Relaxed structures from a DFT study of a P vacancy near the interface of Al2O3 on In-terminated InP(001)

They can include metastable forms and reference structures, such as a clean host or a free molecule. Learned potentials proposed many of the starting structures, and made any amorphous part.

A periodic cell (Al58H2In56O98P47, charge -1), relaxed in r2SCAN:
261
Lattice="11.8136 0 0 0 11.8136 0 0.3338 0.4991 31.6408" pbc="T T T"
In 6.47 5.71 0
O 7.91 10.861 0.132
In 0.534 0.162 0.154
In 9.007 3.067 0.151
In 11.528 6.315 0.223
In 2.755 3.334 0.349
In 6.059 0.032 0.441
In 8.945 9.245 0.944
In 2.934 8.983 1.078
P 4.562 4.794 1.554
P 7.447 1.766 1.674
P 10.237 4.693 1.704
P 7.258 7.55 1.729
P 10.692 10.77 1.887
P 1.409 1.911 1.997
P 1.436 7.239 2.013
P 4.489 10.677 2.027
In 5.936 3.267 3.091
In 8.998 0.329 3.189
In 8.771 6.154 3.214
In 0.087 9.063 3.328
In 2.919 0.402 3.37
In 5.955 9.059 3.353
In 11.731 3.536 3.51
In 3.17 5.774 3.551
P 4.556 1.807 4.689
P 7.358 4.669 4.729
P 10.32 7.589 4.68
P 7.511 10.613 4.658
P 10.312 1.798 4.771
P 4.456 7.638 4.786
P 1.546 10.584 4.788
In 3.099 3.626 5.78
In 11.771 5.73 5.758
In 5.961 0.233 6.139
In 0.066 0.343 6.171
In 8.803 3.192 6.243
In 5.986 6.21 6.237
In 8.953 9.142 6.174
In 2.949 9.06 6.26
P 1.63 1.96 7.432
P 1.388 7.421 7.46
P 10.335 4.675 7.645
P 4.46 10.599 7.646
P 10.427 10.62 7.644
P 7.379 1.678 7.707
P 4.489 4.717 7.661
P 7.463 7.707 7.681
In 2.971 0.373 8.994
In 11.885 3.209 9.04
In 11.871 9.016 9.01
In 8.928 0.236 9.138
In 5.92 3.208 9.132
In 2.945 6.172 9.058
In 8.925 6.192 9.12
In 5.933 9.143 9.14
P 1.503 10.607 10.471
P 4.439 1.741 10.605
P 10.424 1.735 10.581
P 1.494 4.704 10.586
P 7.431 4.704 10.588
P 4.454 7.612 10.575
P 10.41 7.638 10.618
P 7.436 10.588 10.626
In 2.96 3.235 12.05
In 8.941 3.236 12.034
In 2.95 9.12 11.97
In 11.86 0.212 12.059
In 5.966 0.291 12.06
In 5.956 6.165 12.083
In 11.863 6.154 12.112
In 8.908 9.092 12.08
P 4.451 10.559 13.436
P 1.483 1.773 13.541
P 7.46 1.791 13.526
P 4.466 4.671 13.552
P 10.393 4.661 13.606
P 7.48 7.594 13.603
P 1.52 7.679 13.575
P 10.351 10.57 13.578
In 3.022 0.261 14.876
In 5.977 9.181 14.928
In 8.908 0.31 15.027
In 5.935 3.193 15.037
In 2.99 6.146 15.01
In 11.833 3.191 15.138
In 8.939 6.089 15.143
In 11.763 9.045 15.084
P 4.629 1.483 16.43
P 4.604 7.598 16.423
P 1.409 10.75 16.357
P 7.274 10.775 16.442
P 10.393 1.653 16.641
P 7.417 4.582 16.625
P 1.558 4.708 16.565
P 10.487 7.461 16.718
In 2.96 9.124 17.437
In 8.805 9.126 17.526
In 3.032 2.941 17.643
In 6.306 6.436 17.957
In 0.312 0.431 18.17
In 8.821 2.983 18.155
In 6.027 0.346 18.444
O 1.485 7.947 18.36
In 0.471 6.156 18.452
O 7.289 8.108 18.598
O 1.492 2.029 18.775
O 7.758 1.394 19.146
O 4.415 3.301 19.157
H 9.581 4.046 19.291
O 2.661 10.138 19.31
O 8.605 10.235 19.357
O 3.337 5.969 19.674
Al 1.297 8.991 19.749
O 4.296 0.665 19.76
O 5.612 10.232 19.814
O 0.665 4.583 19.909
Al 7.122 9.286 19.923
Al 4.564 4.807 20
O 6.037 5.815 19.966
O 11.404 9.336 20.003
O 11.514 11.784 20.1
Al 1.087 2.905 20.239
Al 10.077 10.648 20.328
Al 3.956 10.828 20.328
O 11.691 6.931 20.628
Al 4.344 2.214 20.748
Al 7.925 1.403 20.96
O 11.378 2.456 21.018
O 6.214 2.162 21.13
O 2.232 8.308 21.104
O 2.558 2.911 21.232
Al 3.041 6.782 21.153
O 9.493 0.437 21.341
Al 0.394 5.478 21.398
O 7.122 8.219 21.389
Al 6.158 6.7 21.542
Al 10.932 8.324 21.505
O 4.711 3.999 21.591
O 9.531 9.531 21.608
O 8.494 3.043 21.709
Al 11.342 0.784 21.808
O 3.152 10.623 21.996
Al 6.654 3.657 22.135
O 2.061 5.621 22.139
O 4.495 6.883 22.146
O 7.262 11.935 22.143
Al 10.22 3.24 22.151
O 4.233 1.152 22.351
O 10.876 4.873 22.412
O 1.208 0.883 22.563
Al 3.021 4.051 22.601
O 6.871 5.424 22.561
O 9.828 7.372 22.643
Al 2.125 9.231 22.635
Al 8.433 8.553 22.69
O 0.305 9.036 22.688
Al 5.909 1.047 22.821
Al 8.912 11.501 23.019
Al 2.819 12.105 23.015
O 10.809 11.443 23.214
O 10.932 2.279 23.465
O 6.446 2.654 23.581
Al 10.193 6.006 23.667
O 1.568 3.698 23.778
O 2.844 8.078 23.8
O 4.104 4.716 23.889
O 8.505 9.966 23.87
Al 0.991 2.012 23.976
Al 3.774 6.535 23.998
O 7.574 7.688 24.034
Al 11.731 10.202 23.993
O 8.77 1.096 24.164
O 1.75 10.312 24.246
Al 7.155 6.005 24.266
O 8.871 5.174 24.456
O 6.093 0.411 24.594
O 2.749 1.196 24.566
O 11.668 6.334 24.617
Al 7.267 1.719 24.812
Al 1.133 5.076 24.89
O 5.279 6.838 24.863
Al 10.233 1.623 25.123
Al 8.138 8.94 25.308
Al 2.362 8.952 25.269
O 12.022 1.395 25.43
Al 4.984 4.499 25.408
O 6.72 4.738 25.43
O 2.565 5.935 25.398
O 10.957 9.547 25.428
O 6.327 9.553 25.591
O 9.41 7.57 25.776
Al 8.46 4.117 25.914
Al 11.325 7.744 25.901
O 10.165 3.307 25.999
Al 3.649 1.355 26.093
Al 5.375 8.154 26.067
Al 6.046 11.226 26.072
O 4.572 2.918 26.155
O 7.777 2.483 26.252
O 1.207 8.301 26.404
O 3.695 8.73 26.38
O 9.69 0.447 26.502
O 1.008 4.249 26.47
O 4.529 11.774 26.765
O 8.554 9.709 26.914
Al 10.235 10.503 26.91
Al 0.723 0.948 27.019
O 4.459 5.288 27.019
Al 2.583 5.059 27.174
O 11.066 6.517 27.231
O 6.535 7.436 27.249
O 2.361 1.406 27.345
Al 11.38 3.568 27.271
Al 9.299 6.633 27.267
O 12.037 11.147 27.264
O 6.905 12.069 27.417
O 8.608 5.04 27.45
Al 8.393 1.273 27.613
Al 2.565 8.068 27.778
Al 4.78 3.606 27.924
O 11.513 1.968 28.062
O 1.893 6.404 28.127
Al 5.529 6.308 28.276
Al 7.627 8.852 28.281
O 3.041 3.762 28.401
O 10.788 9.411 28.44
O 4.857 2.03 28.649
Al 12.058 6.115 28.602
O 4.125 7.518 28.554
O 6.04 9.671 28.628
Al 5.36 12.114 28.562
O 6.124 4.604 28.656
O 8.82 7.47 28.685
O 8.514 2.664 28.764
O 11.661 4.406 28.847
Al 0.391 10.347 28.806
Al 7.856 4.245 28.921
O 1.978 9.499 28.903
Al 3.044 1.882 28.991
O 9.222 12.12 29.056
O 3.661 11.904 29.384
Al 10.684 1.194 29.458
Al 5.138 8.536 29.59
Al 9.996 8.394 29.709
O 8.451 9.543 29.778
O 6.115 7.086 29.916
O 11.448 7.093 29.85
O 11.815 11.69 29.939
Al 8.055 11.214 30.027
O 6.444 12.001 30.028
Al 2.989 10.475 30.054
O 1.72 2.12 30.197
Al 0.575 3.49 30.22
O 8.135 4.843 30.6
O 10.912 2.476 30.743
O 4.137 9.321 30.759
H 4.205 2.912 30.987
O 1.289 4.754 31.209
O 10.403 8.488 31.448
O 2.107 10.811 31.535

A periodic cell (Al58H2In56O98P47, net moment 1 μB), relaxed in r2SCAN:
261
Lattice="11.8136 0 0 0 11.8136 0 0.3338 0.4991 31.6408" pbc="T T T"
In 0.549 0.099 0.086
In 8.943 2.99 0.071
O 7.907 10.841 0.123
In 2.806 3.377 0.223
In 11.545 6.293 0.177
In 6.055 11.813 0.437
In 8.947 9.223 0.916
In 2.942 8.974 1.051
P 4.554 4.811 1.531
P 10.203 4.659 1.643
P 7.409 1.753 1.69
P 1.603 1.742 1.82
P 7.324 7.502 1.776
P 10.678 10.764 1.878
P 1.388 7.272 1.959
P 4.514 10.627 2.041
In 11.547 2.959 2.918
In 5.879 3.274 3.101
In 8.945 0.272 3.197
In 8.833 6.115 3.289
In 0.065 9.064 3.329
In 2.989 0.338 3.436
In 3.071 5.825 3.438
In 5.967 8.998 3.367
P 7.334 4.667 4.726
P 7.479 10.598 4.7
P 10.328 1.784 4.769
P 4.443 1.924 4.753
P 10.422 7.518 4.753
P 4.4 7.606 4.781
P 1.536 10.571 4.797
In 2.781 3.681 5.887
In 5.938 0.323 6.145
In 0.072 0.311 6.208
In 8.84 3.269 6.225
In 0.183 5.969 6.176
In 5.934 6.19 6.244
In 8.962 9.104 6.19
In 2.999 9.119 6.28
P 1.572 1.911 7.522
P 4.407 4.713 7.641
P 7.412 1.74 7.682
P 10.354 4.699 7.693
P 1.494 7.622 7.684
P 7.433 7.689 7.672
P 10.392 10.628 7.659
P 4.492 10.651 7.663
In 2.978 0.368 9.057
In 5.9 3.235 9.111
In 11.859 3.205 9.119
In 11.841 9.134 9.142
In 8.906 0.268 9.152
In 3.001 6.189 9.16
In 8.9 6.212 9.153
In 5.948 9.162 9.152
P 10.394 1.739 10.625
P 4.45 1.77 10.614
P 1.49 4.721 10.614
P 7.404 4.717 10.593
P 4.489 7.653 10.627
P 10.388 7.658 10.645
P 7.434 10.611 10.636
P 1.509 10.665 10.564
In 2.951 9.132 12.02
In 5.965 0.312 12.08
In 11.85 0.259 12.132
In 2.965 3.254 12.075
In 8.914 3.257 12.058
In 5.971 6.186 12.127
In 11.854 6.173 12.14
In 8.898 9.119 12.113
P 7.451 1.806 13.547
P 4.455 10.584 13.455
P 1.488 1.811 13.576
P 4.468 4.691 13.57
P 10.381 4.677 13.616
P 7.485 7.617 13.633
P 1.513 7.689 13.596
P 10.344 10.589 13.608
In 3.022 0.281 14.896
In 2.988 6.159 15.031
In 5.975 9.202 14.951
In 8.902 0.333 15.054
In 5.929 3.209 15.059
In 11.758 9.058 15.108
In 11.825 3.22 15.164
In 8.942 6.105 15.167
P 4.631 1.496 16.441
P 4.604 7.612 16.43
P 1.409 10.762 16.362
P 7.274 10.79 16.458
P 7.419 4.594 16.634
P 1.557 4.725 16.58
P 10.393 1.673 16.655
P 10.489 7.472 16.734
In 2.961 9.138 17.444
In 8.806 9.136 17.535
In 3.03 2.952 17.648
In 6.306 6.447 17.961
In 0.312 0.437 18.175
In 8.822 3 18.173
O 1.485 7.96 18.358
In 6.029 0.355 18.454
In 0.475 6.168 18.467
O 7.287 8.118 18.599
O 1.492 2.034 18.773
O 7.762 1.403 19.149
O 4.42 3.306 19.154
H 9.578 4.071 19.302
O 2.655 10.152 19.311
O 8.601 10.244 19.362
O 3.335 5.972 19.67
Al 1.295 9.001 19.748
O 4.295 0.671 19.758
O 5.61 10.24 19.814
O 0.667 4.586 19.91
Al 7.118 9.295 19.925
Al 4.565 4.812 19.997
O 6.038 5.821 19.964
O 11.398 9.337 19.997
O 11.515 11.785 20.102
Al 1.087 2.908 20.238
Al 10.076 10.652 20.328
Al 3.955 10.835 20.327
O 11.696 6.934 20.627
Al 4.344 2.219 20.744
Al 7.927 1.406 20.962
O 11.376 2.458 21.012
O 6.215 2.163 21.131
Al 3.041 6.786 21.148
O 2.235 8.312 21.099
O 2.56 2.912 21.227
O 9.494 0.441 21.343
Al 0.397 5.481 21.399
O 7.121 8.225 21.389
Al 6.16 6.704 21.539
Al 10.932 8.327 21.5
O 4.712 4.002 21.587
O 9.533 9.539 21.611
O 8.493 3.046 21.709
Al 11.34 0.788 21.805
O 3.155 10.625 21.994
Al 10.22 3.242 22.143
Al 6.655 3.66 22.131
O 2.064 5.625 22.139
O 4.495 6.882 22.142
O 7.263 11.937 22.144
O 4.233 1.156 22.347
O 10.878 4.874 22.407
O 1.208 0.883 22.555
Al 3.023 4.051 22.592
O 6.872 5.426 22.557
O 9.827 7.375 22.635
Al 2.128 9.232 22.631
Al 8.434 8.557 22.685
O 0.307 9.041 22.681
Al 5.909 1.052 22.815
Al 8.911 11.502 23.016
Al 2.82 12.107 23.004
O 10.808 11.451 23.221
O 10.932 2.279 23.456
O 6.444 2.66 23.582
Al 10.192 6.007 23.655
O 1.57 3.697 23.769
O 2.847 8.076 23.794
O 4.105 4.712 23.883
O 8.505 9.969 23.869
Al 0.991 2.013 23.964
Al 3.779 6.532 23.986
O 7.577 7.689 24.03
Al 11.734 10.203 23.985
O 8.765 1.098 24.166
O 1.751 10.309 24.245
Al 7.154 6.007 24.259
O 8.874 5.176 24.45
O 6.087 0.416 24.594
O 2.749 1.191 24.558
O 11.671 6.336 24.603
Al 7.262 1.722 24.813
Al 1.134 5.077 24.874
O 5.286 6.833 24.851
Al 10.235 1.615 25.107
Al 2.365 8.948 25.261
Al 8.142 8.938 25.299
O 12.024 1.398 25.421
Al 4.993 4.482 25.39
O 6.725 4.734 25.422
O 2.567 5.931 25.391
O 10.959 9.542 25.419
O 6.332 9.55 25.589
O 9.413 7.57 25.767
Al 8.462 4.112 25.897
Al 11.329 7.74 25.884
O 10.16 3.296 25.99
Al 3.658 1.341 26.074
O 4.58 2.904 26.143
Al 5.381 8.148 26.05
Al 6.051 11.222 26.064
O 7.77 2.481 26.261
O 1.21 8.292 26.398
O 3.7 8.717 26.372
O 9.694 0.445 26.5
O 1.007 4.246 26.456
O 4.534 11.763 26.763
O 8.558 9.704 26.911
Al 10.236 10.496 26.893
Al 0.729 0.939 27
O 4.466 5.276 27.002
Al 2.59 5.05 27.147
Al 11.382 3.557 27.25
O 11.068 6.505 27.21
Al 9.303 6.624 27.247
O 6.538 7.432 27.242
O 12.042 11.139 27.246
O 2.368 1.392 27.326
O 8.612 5.031 27.437
O 6.909 12.061 27.417
Al 8.394 1.269 27.606
Al 2.576 8.048 27.757
Al 4.784 3.596 27.905
O 11.523 1.96 28.053
O 1.905 6.387 28.116
Al 5.533 6.295 28.257
Al 7.635 8.839 28.269
O 3.044 3.753 28.382
O 10.794 9.398 28.427
O 4.134 7.502 28.549
Al 5.363 12.107 28.549
O 4.86 2.022 28.638
O 6.126 4.593 28.645
Al 12.065 6.102 28.569
O 6.057 9.665 28.632
O 8.826 7.455 28.672
O 8.525 2.656 28.782
O 11.656 4.396 28.832
Al 0.406 10.322 28.773
Al 7.857 4.241 28.895
O 1.993 9.479 28.877
Al 3.047 1.871 28.96
O 9.216 12.107 29.051
Al 10.683 1.173 29.431
O 3.664 11.893 29.376
Al 5.155 8.519 29.577
Al 10.002 8.377 29.689
O 11.468 7.087 29.821
O 8.461 9.524 29.778
O 6.13 7.074 29.91
O 11.813 11.664 29.911
Al 3.008 10.447 30.019
Al 8.047 11.195 30.011
O 6.439 11.993 30.028
O 1.724 2.109 30.163
Al 0.571 3.466 30.186
O 8.139 4.84 30.579
O 10.914 2.447 30.732
O 4.159 9.308 30.749
H 4.262 2.969 30.878
O 1.281 4.725 31.201
O 10.39 8.434 31.442
O 2.105 10.755 31.492
In 6.825 6.213 31.632

A periodic cell (Al58H2In56O98P47, charge +1), relaxed in r2SCAN:
261
Lattice="11.8136 0 0 0 11.8136 0 0.3338 0.4991 31.6408" pbc="T T T"
In 0.462 0.204 0.093
In 11.509 6.254 0.142
O 7.871 10.877 0.098
In 9.026 3.07 0.175
In 2.702 3.242 0.208
In 6.05 0.087 0.401
In 8.916 9.249 0.848
In 2.918 9.161 1.01
P 4.581 4.696 1.444
P 7.425 1.792 1.697
P 10.31 4.674 1.742
P 7.295 7.526 1.736
P 1.366 7.398 1.848
P 10.651 10.77 1.842
P 1.437 1.869 1.947
P 4.54 10.71 2.048
In 3.409 6.353 2.887
In 5.947 3.307 3.141
In 9.004 0.339 3.175
In 8.834 6.146 3.215
In 5.995 9.057 3.347
In 11.844 9.11 3.33
In 2.909 0.382 3.36
In 0.062 3.484 3.476
P 4.533 1.798 4.7
P 7.422 4.646 4.728
P 10.386 7.534 4.703
P 7.544 10.583 4.673
P 10.375 1.805 4.753
P 4.458 7.606 4.79
P 1.551 10.562 4.776
In 0.122 5.76 5.841
In 5.985 0.191 6.16
In 11.814 0.233 6.162
In 5.99 6.109 6.208
In 8.953 9.054 6.192
In 8.861 3.159 6.261
In 2.932 9.052 6.275
In 3.168 3.019 6.416
P 1.428 7.42 7.517
P 10.399 4.654 7.629
P 4.48 10.547 7.65
P 1.482 1.679 7.69
P 7.399 1.658 7.7
P 4.489 4.693 7.717
P 7.431 7.624 7.665
P 10.391 10.55 7.664
In 2.937 6.149 9.143
In 8.937 6.141 9.117
In 11.85 8.98 9.062
In 3.002 0.185 9.166
In 8.911 0.193 9.166
In 5.961 3.156 9.193
In 11.823 3.194 9.165
In 5.947 9.083 9.161
P 4.455 1.692 10.631
P 10.388 1.675 10.631
P 1.496 4.665 10.629
P 7.453 4.671 10.602
P 4.469 7.575 10.607
P 10.395 7.583 10.63
P 1.478 10.502 10.566
P 7.429 10.54 10.636
In 5.978 0.243 12.105
In 2.971 3.188 12.091
In 8.928 3.193 12.089
In 5.973 6.125 12.119
In 2.957 9.04 12.05
In 8.906 9.052 12.107
In 11.852 11.989 12.122
In 11.852 6.119 12.158
P 4.453 10.521 13.457
P 1.483 1.741 13.561
P 7.452 1.752 13.558
P 4.474 4.636 13.565
P 10.387 4.624 13.629
P 1.509 7.623 13.616
P 7.482 7.562 13.621
P 10.342 10.527 13.602
In 3.025 12.042 14.899
In 2.998 6.103 15.043
In 5.985 9.153 14.958
In 8.912 0.279 15.06
In 5.933 3.163 15.071
In 11.761 9.015 15.122
In 11.834 3.162 15.17
In 8.94 6.06 15.17
P 4.625 1.454 16.441
P 4.604 7.572 16.432
P 1.407 10.726 16.363
P 7.273 10.752 16.456
P 7.416 4.561 16.636
P 1.556 4.681 16.578
P 10.398 1.623 16.656
P 10.48 7.435 16.735
In 2.966 9.106 17.451
In 8.813 9.113 17.548
In 3.032 2.918 17.653
In 6.314 6.426 17.964
In 0.326 0.406 18.19
In 8.83 2.97 18.168
O 1.473 7.945 18.352
In 6.023 0.335 18.462
In 0.472 6.15 18.458
O 7.28 8.108 18.6
O 1.485 2.021 18.778
O 7.754 1.39 19.143
O 4.415 3.306 19.15
H 9.602 4.052 19.274
O 2.641 10.144 19.301
O 8.59 10.24 19.359
O 3.333 5.981 19.662
Al 1.275 8.989 19.742
O 4.28 0.672 19.752
O 5.597 10.242 19.799
O 0.665 4.589 19.907
Al 7.106 9.293 19.92
Al 4.555 4.813 19.991
O 6.032 5.817 19.965
O 11.378 9.336 19.981
O 11.511 11.78 20.113
Al 1.08 2.908 20.236
Al 10.063 10.658 20.329
Al 3.936 10.836 20.32
O 11.694 6.943 20.627
Al 4.335 2.221 20.742
Al 7.917 1.411 20.958
O 11.365 2.463 21.001
O 6.205 2.167 21.122
Al 3.037 6.796 21.14
O 2.224 8.319 21.095
O 2.553 2.922 21.226
O 9.484 0.448 21.339
Al 0.397 5.489 21.395
O 7.112 8.233 21.386
Al 6.153 6.711 21.535
Al 10.919 8.334 21.497
O 4.707 4.009 21.582
O 9.525 9.549 21.615
O 8.484 3.057 21.692
Al 11.329 0.799 21.808
O 3.141 10.636 21.986
Al 10.21 3.253 22.128
Al 6.644 3.67 22.117
O 2.063 5.638 22.133
O 4.49 6.903 22.138
O 7.252 11.945 22.141
O 4.223 1.163 22.343
O 10.874 4.882 22.397
O 1.197 0.896 22.554
Al 3.019 4.064 22.59
O 6.869 5.436 22.551
O 9.813 7.384 22.634
Al 2.115 9.245 22.622
Al 8.421 8.569 22.685
O 0.295 9.059 22.675
Al 5.9 1.065 22.809
Al 8.897 11.517 23.016
Al 2.808 12.117 23.003
O 10.792 11.47 23.227
O 10.923 2.292 23.443
O 6.437 2.676 23.57
Al 10.196 6.015 23.644
O 1.562 3.718 23.769
O 2.835 8.095 23.793
O 4.098 4.739 23.872
O 8.49 9.983 23.87
Al 0.986 2.032 23.959
Al 3.768 6.555 23.967
O 7.552 7.705 24.029
Al 11.725 10.223 23.98
O 8.751 1.119 24.16
Al 7.177 6.012 24.244
O 1.744 10.333 24.236
O 8.877 5.191 24.446
O 2.739 1.222 24.55
O 6.076 0.437 24.587
O 11.67 6.356 24.596
Al 7.25 1.747 24.805
Al 1.132 5.095 24.876
O 5.256 6.83 24.875
Al 10.229 1.634 25.09
Al 2.357 8.974 25.257
Al 8.124 8.958 25.299
O 12.015 1.432 25.421
Al 4.98 4.57 25.393
O 6.725 4.764 25.425
O 2.57 5.941 25.4
O 10.951 9.567 25.418
O 6.313 9.571 25.594
O 9.395 7.595 25.76
Al 8.453 4.131 25.896
Al 11.319 7.767 25.869
O 10.146 3.314 25.975
Al 3.644 1.403 26.062
O 4.556 2.976 26.143
Al 5.365 8.164 26.053
Al 6.028 11.248 26.053
O 7.751 2.503 26.261
O 1.202 8.319 26.393
O 3.689 8.753 26.375
O 9.687 0.469 26.489
O 0.996 4.279 26.466
O 4.52 11.821 26.754
O 8.547 9.724 26.914
Al 10.226 10.522 26.889
Al 0.716 0.979 27.002
O 4.469 5.329 27.036
Al 11.359 3.589 27.237
Al 2.586 5.087 27.151
O 11.057 6.538 27.193
Al 9.293 6.647 27.238
O 12.025 11.179 27.249
O 2.353 1.453 27.321
O 6.526 7.468 27.258
O 8.62 5.046 27.439
O 6.892 12.087 27.405
Al 8.384 1.283 27.581
Al 2.561 8.093 27.76
Al 4.791 3.652 27.904
O 11.517 2.004 28.064
O 1.9 6.426 28.118
Al 5.526 6.335 28.278
Al 7.632 8.854 28.27
O 3.045 3.799 28.403
O 10.78 9.433 28.434
Al 12.057 6.134 28.544
Al 5.349 12.172 28.523
O 4.864 2.082 28.637
O 4.122 7.559 28.562
O 6.151 4.629 28.663
O 8.818 7.47 28.672
O 6.079 9.702 28.665
O 8.592 2.67 28.765
O 11.624 4.437 28.819
Al 0.371 10.383 28.787
Al 3.045 1.927 28.945
Al 7.886 4.248 28.905
O 1.962 9.537 28.88
O 9.178 12.105 29.025
O 3.652 11.961 29.343
Al 10.605 1.237 29.412
Al 5.138 8.574 29.588
Al 10.001 8.392 29.682
O 11.457 7.11 29.8
O 8.459 9.532 29.802
O 6.097 7.111 29.935
O 11.764 11.739 29.911
Al 2.98 10.529 29.983
Al 8.001 11.203 29.981
O 6.414 12.045 30.01
O 1.748 2.185 30.202
Al 0.54 3.506 30.156
O 8.167 4.841 30.609
O 10.907 2.483 30.742
O 4.13 9.397 30.732
H 4.309 2.88 31
O 1.256 4.757 31.18
O 10.378 8.425 31.442
O 2.094 10.91 31.461
In 6.87 6.242 31.603
